| Formula | System | Functional | Remark | Thermochemical threshold energy at 0 K [eV] |
|---|---|---|---|---|
| Pb⁻ production from gas-phase PbS by electron attachment with S atom loss | - | CCSD(T)//ωB97X-D3(BJ) | not checked against measurements | 3.27 |
| the gas-phase dissociative electron attachment e⁻ + Zn(GeH3)Cl → ZnCl + GeH3⁻ | - | PBE0-D3(BJ)//ωB97X-D3(BJ) | not checked against measurements | 1.34 |
| gas-phase dissociative ionization e⁻ + MoO(acac) → MoO + acac⁺ (rearranged) + 2 e⁻ | acac: acetylacetonato | r2SCAN-D4//ωB97X-D3(BJ) | not checked against measurements; a ground state's spin is unsure | 13.45 |
| gas-phase ion-pair formation e⁻ + SiMe(OMe)2 → Si(OMe)2⁺ + CH3⁻ + e⁻ | - | r2SCAN-D4//ωB97X-D3(BJ) | not checked against measurements | 10.19 |
| gas-phase dissociative ionization e⁻ + AlF3(PMe3) → AlF2(PMe3)⁺ + F + 2 e⁻ | - | B2GP-PLYP-D3(BJ)//ωB97X-D3(BJ) | not checked against measurements | 12.62 |
| electron-induced fragmentation of gas-phase VS into S⁺, a neutral vanadium atom and 2 outgoing electrons | - | PBE0-D3(BJ)//ωB97X-D3(BJ) | not checked against measurements; a ground state's spin is unsure | 15.10 |
| gas-phase electron-impact dissociative ionization IrCl + e⁻ → Ir⁺ + Cl + 2e⁻ | - | ωB97M-V//ωB97X-D3(BJ) | not checked against measurements; a ground state's spin is unsure | 12.47 |
| the gas-phase ion-pair formation e⁻ + GeHI2 → GeHI⁺ + I⁻ + e⁻ | - | B2GP-PLYP-D3(BJ)//ωB97X-D3(BJ) | not checked against measurements | 7.40 |
| the gas-phase dissociative ionization e⁻ + MoO2(OEt) → MoO2 + OEt⁺ (rearranged) + 2 e⁻ | - | B2GP-PLYP-D3(BJ)//ωB97X-D3(BJ) | not checked against measurements | 10.87 |
| the gas-phase dissociative electron attachment e⁻ + BF3(SMe2) → BF3⁻ + Me2S | - | r2SCAN-D4//ωB97X-D3(BJ) | not checked against measurements | 0.89 |
| gas-phase dissociative ionization e⁻ + RuMeCl → RuMe⁺ + Cl + 2 e⁻ | - | ωB97M-V//ωB97X-D3(BJ) | not checked against measurements; a ground state's spin is unsure | 11.16 |
| gas-phase ion-pair formation e⁻ + ZrCl2(OiPr) → ZrCl2⁻ + OiPr⁺ (rearranged) + e⁻ | - | r2SCAN-D4//ωB97X-D3(BJ) | not checked against measurements | 9.55 |
| gas-phase dissociative ionization e⁻ + Zr(NMe2)2 → Zr(NMe2) + NMe2⁺ + 2 e⁻ | - | PBE0-D3(BJ)//ωB97X-D3(BJ) | not checked against measurements; a ground state's spin is unsure; the ion is taken intact, though it has a lower isomer | 12.55 |
| the gas-phase dissociative electron attachment e⁻ + Hnacnac → CH3NC(CH3)CHC(CH3)NH⁻ + CH3 | parent molecule: N,N'-dimethyl-2,4-pentanediimine (enamine) | B2GP-PLYP-D3(BJ)//ωB97X-D3(BJ) | not checked against measurements | 1.22 |
| dissociative attachment process e + GaHCl$_2$ → H + GaCl$_2$⁻ in the gas phase | - | PBE0-D3(BJ)//ωB97X-D3(BJ) | not checked against measurements | 0.16 |
| the gas-phase dissociative electron attachment e⁻ + MoCp2Cl → MoCpCl⁻ + Cp | - | PBE0-D3(BJ)//ωB97X-D3(BJ) | not checked against measurements | 2.75 |